Computed values

[DFT-HSE06] HZO [Pc], cobalt replacing hafnium, polar orthorhombic phase, Hf and Zr in alternate (001) planes, charge -2, spin 3/2, about C1 symmetry, nucleus: O with 2 Zr at 2.11 to 2.21 Å, 1 Co at 2.14 Å and 1 Hf at 2.19 Å, 2.14 Å from the atom with the most spin: Fermi contact hyperfine coupling a_iso of ¹⁷O = -10.7 MHz, anisotropic ¹⁷O hyperfine coupling constant b (A∥ = a + 2b) = -2.21 MHz, quadrupolar coupling constant χ of oxygen-17 = -0.85 MHz, asymmetry parameter η = 0.63, atomic spin population (Voronoi partitioning) = 0.029 electrons, s-orbital spin population in the atom's PAW sphere = 0.004 electrons
[PBEsol on HSE06 geometries] monoclinic zirconia [P2_1/c], scandium replacing zirconium complexed with scandium replacing zirconium, charge -1, spin 1/2, about C1 symmetry, nucleus: O with 3 Zr at 2.05 to 2.20 Å, 2.72 Å from the atom with the most spin (remark: this charge is never the stable one): Fermi contact hyperfine coupling a_iso of ¹⁷O = -6.95 MHz, anisotropic ¹⁷O hyperfine coupling constant b (A∥ = a + 2b) = -11.9 MHz, quadrupolar coupling constant χ of oxygen-17 = -1.50 MHz, atomic spin population (Voronoi partitioning) = 0.076 electrons
[PBEsol on HSE06 geometries] monoclinic HfO2 [P21/c], Ca on Hf's site next to Ta on Hf's site, charge -2, spin 1/2, about C1 symmetry, nucleus: O with 1 Hf at 1.98 Å, 1 Ta at 1.99 Å and 1 Ca at 2.33 Å, 1.99 Å from the atom with the most spin: Fermi contact hyperfine coupling a_iso of ¹⁷O = 5.29 MHz, anisotropic ¹⁷O hyperfine coupling constant b (A∥ = a + 2b) = -2.79 MHz, atomic spin population (Voronoi partitioning) = 0.040 electrons
[DFT-HSE06] rutile germanium dioxide, gallium replacing germanium complexed with an oxygen vacancy defect, charge 0, spin 1/2, about Cs symmetry, nucleus: O with 2 Ge at 1.86 to 1.88 Å and 1 Ga at 1.89 Å, 1.86 Å from the atom with the most spin (remark: this charge is never the stable one): Fermi contact hyperfine coupling a_iso of ¹⁷O = -130 MHz, anisotropic ¹⁷O hyperfine coupling constant b (A∥ = a + 2b) = -11.5 MHz, quadrupolar coupling constant χ of oxygen-17 = 8.13 MHz, asymmetry parameter η = 0.46, atomic spin population (Voronoi partitioning) = 0.082 electrons, s-orbital spin population in the atom's PAW sphere = 0.014 electrons
[PBEsol on HSE06 geometries] alpha-quartz silica [P3_221], boron replacing silicon complexed with sulfur replacing oxygen, charge 0, spin 1/2, about C1 symmetry, nucleus: O with 2 Si at 1.61 to 1.62 Å, 2.93 Å from the atom with the most spin: Fermi contact hyperfine coupling a_iso of ¹⁷O = -6.61 MHz, anisotropic ¹⁷O hyperfine coupling constant b (A∥ = a + 2b) = -6.48 MHz, quadrupolar coupling constant χ of oxygen-17 = -4.63 MHz, atomic spin population (Voronoi partitioning) = 0.040 electrons
[PBEsol on HSE06 geometries] rutile TiO2 [P42/mnm], Co on Ti's site, charge -2, spin 3/2, about D2h symmetry, nucleus: O with 2 Ti at 1.86 to 1.87 Å and 1 Co at 2.08 Å, 2.08 Å from the atom with the most spin, mean of 4 alike: Fermi contact hyperfine coupling a_iso of ¹⁷O = -12.2 MHz, anisotropic ¹⁷O hyperfine coupling constant b (A∥ = a + 2b) = -2.66 MHz, quadrupolar coupling constant χ of oxygen-17 = 1.14 MHz, atomic spin population (Voronoi partitioning) = 0.056 electrons
[DD-PBE0 on HSE06 geometries] hexagonal lanthanum oxide [P-3m1], germanium replacing lanthanum complexed with silicon replacing lanthanum, charge +1, spin 1/2, about C1 symmetry, nucleus: O with 1 Ge at 1.80 Å and 3 La at 2.51 to 2.72 Å, 1.8 Å from the atom with the most spin, mean of 2 alike (remark: this charge is never the stable one): Fermi contact hyperfine coupling a_iso of ¹⁷O = -39.9 MHz, anisotropic ¹⁷O hyperfine coupling constant b (A∥ = a + 2b) = -16.8 MHz, quadrupolar coupling constant χ of oxygen-17 = -5.16 MHz, atomic spin population (Voronoi partitioning) = 0.098 electrons
[DFT-HSE06] α-alumina [R-3c], nitrogen replacing oxygen complexed with the copper interstitial, charge +1, spin 1/2, about C1 symmetry, nucleus: O with 4 Al at 1.89 to 2.06 Å and 1 Cu at 2.03 Å, 2.03 Å from the atom with the most spin: Fermi contact hyperfine coupling a_iso of ¹⁷O = -20.7 MHz, anisotropic ¹⁷O hyperfine coupling constant b (A∥ = a + 2b) = -7.63 MHz, quadrupolar coupling constant χ of oxygen-17 = 1.82 MHz, asymmetry parameter η = 0.31, atomic spin population (Voronoi partitioning) = 0.037 electrons, s-orbital spin population in the atom's PAW sphere = 0.003 electrons
[r2SCAN on HSE06 geometries] cubic indium oxide, palladium replacing indium, charge 0, spin 1/2, on the In site with 6 O at a mean 2.18 Å, about Ci symmetry, nucleus: O with 3 In at 2.11 to 2.18 Å and 1 Pd at 2.27 Å, 2.27 Å from the atom with the most spin, mean of 2 alike (remark: in a test radical the isotropic part was over 25% off the all-electron value): Fermi contact hyperfine coupling a_iso of ¹⁷O = -81.4 MHz, anisotropic ¹⁷O hyperfine coupling constant b (A∥ = a + 2b) = -22.1 MHz
[DFT-HSE06] rutile tin dioxide, silver replacing tin, charge 0, spin 1/2, about C2h symmetry, nucleus: O with 1 Ag at 2.02 Å and 2 Sn at 2.08 Å, 2.02 Å from the atom with the most spin, mean of 2 alike: Fermi contact hyperfine coupling a_iso of ¹⁷O = -19.2 MHz, anisotropic ¹⁷O hyperfine coupling constant b (A∥ = a + 2b) = -5.90 MHz, quadrupolar coupling constant χ of oxygen-17 = 9.30 MHz, asymmetry parameter η = 0.80, atomic spin population (Voronoi partitioning) = 0.032 electrons, s-orbital spin population in the atom's PAW sphere = 0.002 electrons
[DFT-HSE06] monoclinic gallium oxide, iron replacing gallium complexed with germanium replacing gallium, charge +1, spin 5/2, on the Ga site with 4 O at a mean 1.84 Å and the Ga site with 6 O at a mean 2.00 Å, about C1 symmetry, nucleus: O with 3 Ga at 1.85 to 2.09 Å and 1 Fe at 2.10 Å, 2.1 Å from the atom with the most spin: Fermi contact hyperfine coupling a_iso of ¹⁷O = -9.69 MHz, anisotropic ¹⁷O hyperfine coupling constant b (A∥ = a + 2b) = -2.63 MHz, quadrupolar coupling constant χ of oxygen-17 = -2.77 MHz, asymmetry parameter η = 0.32, atomic spin population (Voronoi partitioning) = 0.074 electrons, s-orbital spin population in the atom's PAW sphere = 0.006 electrons
[PBEsol on HSE06 geometries] hafnium silicate [I4_1/amd], fluorine replacing oxygen complexed with the hydrogen interstitial, charge -1, spin 1/2, about C1 symmetry, nucleus: O with 1 Si at 1.65 Å and 2 Hf at 2.16 to 2.22 Å, 4.43 Å from the atom with the most spin (remark: this charge is never the stable one): Fermi contact hyperfine coupling a_iso of ¹⁷O = -7.11 MHz, anisotropic ¹⁷O hyperfine coupling constant b (A∥ = a + 2b) = -0.21 MHz, atomic spin population (Voronoi partitioning) = 0.002 electrons
[PBEsol on HSE06 geometries] cubic Y2O3 [Ia-3], Ca on Y's site, charge 0, spin 1/2, on the Y site with 6 O at a mean 2.28 Å, about C1 symmetry, nucleus: O with 3 Y at 2.30 to 2.53 Å and 1 Ca at 2.52 Å, with the most spin (remark: a lower, rearranged state exists): Fermi contact hyperfine coupling a_iso of ¹⁷O = -15.7 MHz, anisotropic ¹⁷O hyperfine coupling constant b (A∥ = a + 2b) = -68.6 MHz, quadrupolar coupling constant χ of oxygen-17 = -8.33 MHz, atomic spin population (Voronoi partitioning) = 0.480 electrons